Calculated properties

Compound & Symmetry & Case & Theory & Remark & Change in average atomic volume [%] \\
\hline
VMoO2 & P-3m1 & Mn substituting for Mo, 25% Mn & GGA-PBE & doubtful & -0.983 \\